clean (2×1)-reconstructed Si0.5Ge0.5(001), reaction Si2H6(g) → Si2H5* + H* (dissociative adsorption) at the two atoms of one dimer (bare Si and bare Si), 2.46 nm² cell by transition-state theory on rev-vdW-DF2//r2SCAN+rVV10 (remark: r2SCAN+rVV10 missed its lab check on barriers; one random arrangement of the alloy) → log10(k/s⁻¹) from the adsorbed state at 800 °C 10.4, log10(k/s⁻¹) from the adsorbed state at 1000 °C 10.6
gas-phase reaction HfH4 + H2S → HfH3(SH) + H2 by ωB97M(2)//PBE0-D3(BJ) (remark: not checked against measurements; the reactants first form a complex; the barrier from the reactants' complex may be much higher) → ΔH^‡ at 298 K for one step, referenced to isolated reactants -24.9 kJ mol⁻¹
gaseous Al(vinyl)⁺, doublet, cation of: vinylaluminium by ωB97X-D3(BJ) → Hirshfeld charge of the aluminum atom 0.87 e, Hirshfeld charge on the vinyl group 0.13 e, spin population (Hirshfeld) of the aluminum atom 0.70, Hirshfeld-integrated spin density ρs on the ethenyl group 0.30
amorphous Al2SiO5, reaction Al-O + H2O → Al-OH + H-O of one molecule with one Al-O bond, at one 1.7 Å bond picked for a low transition state and for a low product, with the attacked Al bonded to 4 O, and the leaving O to 2 Al at an angle of 126° to the bond by r2SCAN+rVV10 (remark: barely checked against measurements; a learned potential made the glass; other bonds change too; probably about 0.2 eV too low, to judge by coupled cluster on molecules; the search is unsure in glasses with a metal; the attacked bond doesn't fully break) → barrier height ΔE‡ relative to the infinitely separated molecule and glass -1.18 eV
CH2CHC* → CHCHC* + H* on Rh(111) by rev-vdW-DF2 (remark: this method missed its lab check) → ETS − EIS, with the adsorbed reactant as initial state 0.55 eV
gas-phase dissociative ionization e⁻ + GaH3(thf) → GaH2(thf) + H⁺ + 2 e⁻, thf: tetrahydrofuran by ωB97M-V//ωB97X-D3(BJ) (remark: not checked against measurements) → thermodynamic energy threshold E_thr at 0 K 16.98 eV
gaseous Mo(SiH3O)2Br2 by r2SCAN-D4//ωB97X-D3(BJ) (remark: the singlet is spin-contaminated, so the true gap may be twice this) → singlet–triplet gap (ES − ET) 39.5 kJ mol⁻¹
nonpolar orthorhombic Pbcn HfO2 co-doped with 12.5% Al on the cation sublattice and 6.25% F on the anion sublattice, stress-free, one quasi-random Hf28Al4O60F4 cell by PBEsol (remark: not checked against measurements) → min(apc, bpc, cpc) 4.865 Å, intermediate pseudocubic lattice parameter 5.147 Å, longest edge of the pseudocubic cell 5.625 Å
clean W(100) surface, one impact of a neutral 15 eV He atom, incident along the normal, on a line that passes 0.19 Å from W 1.5 Å below the top and 0.21 Å from W 4.7 Å below the top, slab at 0 K by r2SCAN molecular dynamics (remark: one trajectory, not a mean) → E_kin of the remaining atoms at the final time step (97 fs) 0.54 eV, ΔE_pot at end of run (97 fs) 0.53 eV, E_diss (damping into the surrounding solid, end of the 97 fs run) 0.01 eV
diamond cubic Si in Fd-3m, O on Si's site, charge -1, 1 unpaired electron, O relaxed off the site, like an interstitial beside a vacancy, no free-carrier scattering by PBEsol (partly with r2SCAN force constants) + T-matrix and Boltzmann transport (remark: the same calculation in r2SCAN missed its lab check on dopants that give free carriers; leaves out scattering by the defect's spin or reorientation; from a small supercell, whose images affect the defect strongly; rough, as an atom is too loosely held to be harmonic; sensitive to a small gap between the defect's levels) → 300 K lattice thermal conductivity at a defect density of 1E17 cm-3 130 W/m·K, lattice thermal conductivity at 300 K for a defect concentration of 1 × 10¹⁸ cm⁻³ 124 W/m·K, κph (T = 300 K, n_def = 1 × 10¹⁹ cm⁻³) 94.4 W/m·K, κL at 300 K with 1 × 10²⁰ defects/cm³ 45.8 W/m·K
low-density amorphous InGaZnO4 (mass density 4.75 g/cm³) containing an H_i defect, 168-atom sample no. 1 by HISS (remark: a learned potential made the glass; not checked against measurements) → depth of the (+1/-1) level below the conduction band edge with each charge state at its most stable site and only the hydride counted at -1 -0.21 eV, thermodynamic (+1/-1) level measured downwards from the conduction band minimum, with the site optimized separately for each charge state -0.03 eV
cubic zinc telluride, W(i) by r2SCAN+rVV10 with HSE06 band edges (remark: a lower state may be missing; spin-orbit coupling matters here, and is left out; less sure for a partly filled d or f shell; a charge may not be stable) → (0/-2) defect level above the top of the valence band 2.11 eV, (0/-2) defect level below the bottom of the conduction band 0.21 eV